| formula | symmetry | system | method | remark | surface energy γ [J m⁻²] |
|---|---|---|---|---|---|
| MoNaKO₂F₄(100) | P4/nmm | 6.0 Å thick film | BLYP | doubtful: it includes the strain energy of another functional's geometry | 0.21 |
| PdTa₅(010) | Cmmm | 13.5 Å thick film | r2SCAN meta-GGA | - | 2.92 |
| In₃CuAg₄(112̄0) | P3m1 | 4.6 Å thick film | r2SCAN meta-GGA | - | 0.71 |
| Fe3SnGe | R-3m | (10-11) surface, 8.5 Å film | PET-OMat-S (machine-learned potential) | - | 1.11 |
| BiHfSr₂O₆(010) | P2₁/c | 6.0 Å thick film | MACE-MPA-0 (machine-learned potential) | - | 0.79 |
| ScZn2Ga2 | I4/mmm | (100) surface, 3.9 Å film | HSE06 hybrid DFT | doubtful: it includes the strain energy of another functional's geometry | 1.15 |
| TaZn3 | P63/mmc | (0001) surface, 6.7 Å film | DFT-LDA | doubtful: it includes the strain energy of another functional's geometry | 2.28 |
| Hf2CoCuGe2 | P3m1 | (11-20) surface, 6.1 Å film | PET-OMat-S (machine-learned potential) | - | 1.78 |
| Al₃NiY(010) | Pnma | 8.0 Å thick film | r2SCAN+rVV10 | doubtful: it includes the strain energy of another functional's geometry | 1.76 |
| Bi₃Ni(010) | Pnma | 4.1 Å thick film | HSE06 hybrid DFT | doubtful: it includes the strain energy of another functional's geometry | 0.44 |
| Al₄AgLaGe₂(101̄0) | R3̄m | 3.7 Å thick film | HISS | doubtful: it includes the strain energy of another functional's geometry | 1.21 |
| NaCdSbS3 | C2/c | (110) surface, 8.5 Å film | HISS | doubtful: it includes the strain energy of another functional's geometry | 0.39 |
| Nb₂Cu₃O₈(001) | P1̄ | 11.5 Å thick film | r2SCAN meta-GGA | not the ground state | 1.01 |
| PdBa₂Ge(112̄0) | R3m | 6.7 Å thick film | WC | doubtful: it includes the strain energy of another functional's geometry | 0.71 |
| Ti₂HfN₂(100) | Immm | 9.3 Å thick film | MACE-MPA-0 (machine-learned potential) | - | 2.53 |
| Mg4ZnIn5 | P-1 | (001) surface, 13.5 Å film | DFT (PBEsol) | - | 0.68 |
| Ti3Ta | Imm2 | (100) surface, 5.6 Å film | r2SCAN meta-GGA | - | 2.18 |
| CuSc₂S(001) | Cmcm | 11.2 Å thick film | HSEsol | doubtful: it includes the strain energy of another functional's geometry | 1.38 |
| MoTa₂Ti(010) | Immm | 9.2 Å thick film | LDA (VWN) | doubtful: it includes the strain energy of another functional's geometry | 2.48 |
| Al₃Cu₂PtZr₃(101̄0) | P6̄2m | 22.7 Å thick film | HSE12s | doubtful: it includes the strain energy of another functional's geometry | 2.17 |
| SrPtZn | P-6m2 | (11-20) surface, 10.8 Å film | DFT (PBEsol) | - | 0.98 |
| HfZr2TiN4 | P4mm | (110) surface, 9.0 Å film | HSE06 hybrid DFT | doubtful: it includes the strain energy of another functional's geometry | 1.49 |
| AgTeI(110) | C2/m | 11.7 Å thick film | LAK | doubtful: it includes the strain energy of another functional's geometry | 0.29 |
| Pt₄V(100) | I4/m | 9.2 Å thick film | WC | doubtful: it includes the strain energy of another functional's geometry | 2.79 |